Simulation summary

r²SCAN predicts that an In atom (bonded to 5 O; to 6 O without the defect; 2.42 Å from the defect) at an O vacancy holding one H (charge +1; as H on metal; the missing O was bonded to 2 In and 1 Ga; nearest metals Ga at 1.8 Å, In at 2.0 Å, In at 2.4 Å, Zn at 3.2 Å and Zn at 3.3 Å) in amorphous InGaZnO4 (cooled at 3 K/ps) (remark: such values missed their lab check, which had only other elements; a learned potential made the glass) has a quadrupole coupling C_Q of ¹¹⁵In of 357 MHz and a field-gradient asymmetry η of 0.27.